At the r2SCAN meta-GGA level, BaPt2In2 [No. 139] shows a formation energy from the elements of -0.7 eV atom⁻¹. At the r2SCAN meta-GGA level, Mn2PtN [No. 59] shows a formation energy from the elements of -0.6 eV atom⁻¹. According to r2SCAN+U+rVV10, KMnCrCl5 [No. 15] has a formation energy from the elements of -1.7 eV atom⁻¹. According to r2SCAN+U, Cr3B7O13Br [No. 219] has a formation energy from the elements of -2.5 eV atom⁻¹. At the r2SCAN+U level, PbCrO(BO3) [Pnma] shows a formation energy from the elements of -2.3 eV atom⁻¹. According to r2SCAN meta-GGA, Ca5InGa2 [No. 140] has a formation energy from the elements of -0.5 eV atom⁻¹. According to r2SCAN meta-GGA, Ca3MnTa3N8 [No. 166] has a formation energy from the elements of -1.3 eV atom⁻¹. According to r2SCAN meta-GGA, V6CoSn [No. 200] has a formation energy from the elements of 0.0 eV atom⁻¹. According to r2SCAN meta-GGA, LaRuB4 [No. 55] has a formation energy from the elements of -0.5 eV atom⁻¹. At the r2SCAN meta-GGA level, Sc2Zn3Ge [No. 25] shows a formation energy from the elements of -0.5 eV atom⁻¹. At the r2SCAN meta-GGA level, La2ZnAl [No. 123] shows a formation energy from the elements of -0.4 eV atom⁻¹. At the r2SCAN meta-GGA level, TiCr2P3 [Pm] shows a formation energy from the elements of -0.8 eV atom⁻¹.